DFT results

| Compound | Space group | System | Functional | Remark | Result |
|---|---|---|---|---|---|
| ZrMn2Pd9 | P4/mmm | - | GGA-PBEsol | - | average DOS within approximately ±0.4 eV of the Fermi level 0.741 states/eV per atom; spin polarization near EF 12.16 %; maximum local spin moment 3.873 μ_B |
| Ta3GeN | Cmcm | - | mBEEF | - | average DOS within approximately ±0.4 eV of the Fermi level 0.420 states/eV per atom |
| TaW4Si10 | I4/mmm | Ge substituting for Si (site 5 of 5), 10% Ge | HISS | - | average DOS within approximately ±0.4 eV of the Fermi level 0.121 states/eV per atom |
| CaPt4Ag | F-43m | - | SCAN | - | average DOS within approximately ±0.4 eV of the Fermi level 0.512 states/eV per atom |
| Hf2TaNbC4 | R-3m | - | optB88-vdW | doubtful: the average over energy may be far from the value at the Fermi level itself, and can even change the other way | average DOS within approximately ±0.4 eV of the Fermi level 0.288 states/eV per atom |
| FePt3 | P4/mmm | Mn-on-Fe substitution, 1 out of 8 | GGA-PBEsol | - | average DOS within approximately ±0.4 eV of the Fermi level 0.914 states/eV per atom; spin polarization near EF -6.79 %; net spin magnetization integrated over the cell 0.127 μ_B; maximum local spin moment 3.799 μ_B |
| Sr2Zn3InAl4 | P-4m2 | - | r²SCAN | - | average DOS within approximately ±0.4 eV of the Fermi level 0.304 states/eV per atom |
| D022 NbAl3 | - | neutral antisite Nb on the Al sublattice (site 2 of 2), 36 atoms per supercell | optB86b-vdW | - | average DOS within approximately ±0.4 eV of the Fermi level 0.295 states/eV per atom |
| Sr2Ir4SnSb3 | C222 | Cd-on-Sb substitution (5-fold site), 1 out of 9 | LDA | - | average DOS within approximately ±0.4 eV of the Fermi level 0.548 states/eV per atom |
| La2Ir2Cu | C2/m | Ba-on-La substitution, 1 out of 12 | vdW-DF2 | - | average DOS within approximately ±0.4 eV of the Fermi level 0.579 states/eV per atom |
| Pt10CdSbSi2 | I4/mmm | - | rMS-RPBEl | - | average DOS within approximately ±0.4 eV of the Fermi level 0.316 states/eV per atom; mixing energy relative to Pt5CdSi and Pt5SbSi in the P4/mmm structure -44.75 meV atom⁻¹ |
| Ti2MoPd | Fm-3m | - | r²SCAN | - | average DOS within approximately ±0.4 eV of the Fermi level 0.535 states/eV per atom |
| PtAl3 | Cmcm | neutral Al monovacancy (12-fold site), 32 atoms per supercell | GGA-PBEsol | - | average DOS within approximately ±0.4 eV of the Fermi level 0.312 states/eV per atom |
| Sc5RhPd4 | P4/mmm | neutral antisite Sc on the Pd sublattice (14-fold site), 40 atoms per supercell | BEEF-vdW | - | average DOS within approximately ±0.4 eV of the Fermi level 0.802 states/eV per atom |
| BaMg8Al4 | I4/mmm | Au-on-Mg substitution (10-fold site), 1 out of 32 | LDA | - | average DOS within approximately ±0.4 eV of the Fermi level 0.405 states/eV per atom |
| In8N3As5 | I-4m2 | neutral N monovacancy (site 1 of 2), 32 atoms per supercell | r2SCAN-L | - | average DOS within approximately ±0.4 eV of the Fermi level 0.267 states/eV per atom |